Calculated properties

crystal, case, theory, remark, result
NH3(ads) → NH2(ads) + H(ads) on Ir(111) at a NH precoverage of 7.8 nm⁻², A = 1.03 nm², harmonic transition-state theory on optB88-vdW//rev-vdW-DF2, the same calculation in rev-vdW-DF2 missed its lab check on clean surfaces' barriers, "log10 of the forward rate coefficient in s⁻¹ at 200 °C 0.9; log10 of the forward rate coefficient in s⁻¹ at 300 °C 2.9; log10 of the forward rate coefficient in s⁻¹ at 400 °C 4.4; log₁₀(k_−1/s⁻¹), reverse step, per site with θ = 1 for each reacting adsorbate, T = 300 °C 4.8; log₁₀ of the reaction probability per gas-surface collision at 300 °C, without blocking by the layer -8.1"
reaction MoH2Cp2* → MoH2(Cp)* + (Cp)* on Mo(110) precovered with 11.4 O per nm², A = 1.75 nm², harmonic transition-state theory on optB88-vdW//rev-vdW-DF2, "the same calculation in rev-vdW-DF2 missed its lab check on clean surfaces' barriers; the layer has a lower arrangement that the search missed; the barrier may be far too high, as the path may not begin at the reactant's lowest pose; may be too fast, as any rise to the separated fragments isn't counted", "log10 of the forward rate coefficient in s⁻¹ at 200 °C -4.6; log10 of the forward rate coefficient in s⁻¹ at 300 °C -1.4; log10 of the forward rate coefficient in s⁻¹ at 400 °C 0.9; log₁₀ of the reaction probability per gas-surface collision at 300 °C, without blocking by the layer -4.8"
the reaction TiCpCl2* + AlH3Cl* → TiHCpCl2* + AlH2Cl* on Al-terminated γ-TiAl(110), -, harmonic transition-state theory on RPBE//rev-vdW-DF2, "may include the slab's own magnetism; a bond is so stretched that an adsorbate may be little more than its pieces; the barrier may be far too high, as the path may not begin at the reactant's lowest pose; further bonds break past the saddle", "log10 of the forward rate coefficient in s⁻¹ per surface site at 200 °C, for unit coverages of the reactants 5.8; log10 of the forward rate coefficient in s⁻¹ per surface site at 300 °C, for unit coverages of the reactants 7.0; log10 of the forward rate coefficient in s⁻¹ per surface site at 400 °C, for unit coverages of the reactants 7.9"
reaction Ir(CH3C(O)CHC(CH2)O)(acac)2* → Ir(acac)2* + CH3C(O)CHC(CH2)O* on Si-terminated IrSi(011) (axes b < a < c), acac: acetylacetonate, harmonic transition-state theory on RPBE//rev-vdW-DF2, "the barrier may be too low, as DFT didn't follow the whole path; DFT didn't follow the whole path", "log10 of the forward rate coefficient in s⁻¹ at 200 °C -2.1; log10 of the forward rate coefficient in s⁻¹ at 300 °C 0.5; log10 of the forward rate coefficient in s⁻¹ at 400 °C 2.3; log₁₀(k_−1/s⁻¹), reverse step, per site with θ = 1 for each reacting adsorbate, T = 300 °C -24.6"
reaction TiBr4* → TiBr3* + Br* on Si-terminated C54-TiSi2(111) precovered with 8.8 Br per nm², A = 1.36 nm², harmonic transition-state theory on r²SCAN+rVV10//rev-vdW-DF2, "the same calculation in rev-vdW-DF2 missed its lab check on clean surfaces' barriers; the surface itself rearranges; it may split as it lands; the layer has a lower arrangement that the search missed; the barrier may be too high, as the path starts above the reactants' lowest state; the layer rearranges into a higher form than its reference, and a lower one may exist; the search may have missed a lower arrangement of the layer; may include a further rebuilding of the surface; the layer is metastable; DFT didn't follow the whole path; may be too fast, as any rise to the separated fragments isn't counted", log10 of the forward rate coefficient in s⁻¹ at 200 °C -17.8; log10 of the forward rate coefficient in s⁻¹ at 300 °C -12.6; log10 of the forward rate coefficient in s⁻¹ at 400 °C -8.9
SiCl2F(a) → SiCl2(a) + F(a) on the (110) face of CsCl-prototype RuSi terminated by both Ru and Si, -, harmonic transition-state theory on RPBE//rev-vdW-DF2, -, "log10 of the forward rate coefficient in s⁻¹ at 200 °C 0.8; log10 of the forward rate coefficient in s⁻¹ at 300 °C 2.8; log10 of the forward rate coefficient in s⁻¹ at 400 °C 4.3; log₁₀(k_−1/s⁻¹), reverse step, per site with θ = 1 for each reacting adsorbate, T = 300 °C 7.3"
reaction Ir(EtCp)* → Ir(cyclo[C(CHCH3)CHCHCHCH])* + H* on Al/Ir-terminated IrAl(110), -, harmonic transition-state theory on rev-vdW-DF2, this method missed its lab check on barriers, "log10 of the forward rate coefficient in s⁻¹ at 200 °C 7.7; log10 of the forward rate coefficient in s⁻¹ at 300 °C 8.5; log10 of the forward rate coefficient in s⁻¹ at 400 °C 9.1; log₁₀(k_−1/s⁻¹), reverse step, per site with θ = 1 for each reacting adsorbate, T = 300 °C 7.4"
reaction RuCp2* → Ru(cyclo[CCHCHCHCH])(Cp)* + H* on Ru(0001), -, harmonic transition-state theory on rev-vdW-DF2, this method missed its lab check on barriers, "log10 of the forward rate coefficient in s⁻¹ at 200 °C 11.1; log10 of the forward rate coefficient in s⁻¹ at 300 °C 11.3; log10 of the forward rate coefficient in s⁻¹ at 400 °C 11.5; log₁₀(k_−1/s⁻¹), reverse step, per site with θ = 1 for each reacting adsorbate, T = 300 °C -10.7; log10 of the reactive sticking coefficient at 300 °C 0.0"